Simulation summary

With r2SCAN meta-GGA, we obtain for Fe5Ir7 (Cmmm) (remark: not the ground state) a volume per atom of 13.5 Å3/atom.
Calculations on ZrRuIrAl (F-43m) with r2SCAN meta-GGA yield a volume per atom of 15.5 Å3/atom.
Calculations on Pb6SeS5 (P-62m) with HSE06 hybrid DFT yield a volume per atom of 27.4 Å3/atom.
Calculations on Co5Ge3 (P63/mcm) with r2SCAN meta-GGA yield a volume per atom of 12.2 Å3/atom.
Calculations on Hf4NiPtSi6 (Fmm2) with DFT (PBEsol) yield a volume per atom of 15.8 Å3/atom.
With DFT (PBEsol), we obtain for PdPbF6 (R-3m) a volume per atom of 13.3 Å3/atom.
With r²SCAN+D3(BJ)-ATM, we obtain for HfTiMo2N2 (Imma) a volume per atom of 12.4 Å3/atom.
Calculations on La2Y6Ag3Au (I4mm) with SOGGA yield a volume per atom of 25.9 Å3/atom.